First-principles data

At the DFT-r2SCAN level, monoclinic Mg4Cd4Zn7GeSe16 (space group C2, #5) shows an average volume per atom of 25.5 Å^3/atom.
At the DFT-r2SCAN level, chalcopyrite In0.5Ga0.5P (space group I-42d, #122) shows an average volume per atom of 22.8 Å^3/atom.